amorphous InGaZnO$_4$ generated with a cooling rate of 270 K/ps, O atom (bonded to 1 In, 1 Ga and 2 Zn; to 1 In, 1 Ga and 1 Zn without the defect; 3.95 Å from the defect) at an O vacancy holding one H (charge +1; as H on metal; the missing O was bonded to 1 In, 1 Ga and 2 Zn; nearest metals Ga at 1.9 Å, Zn at 2.0 Å, In at 2.1 Å, Zn at 2.6 Å and Ga at 3.5 Å)
functional: HSE06 on r2SCAN geometries
remark: such values missed their lab check; a learned potential made the glass
¹⁷O C_Q: 1.45 MHz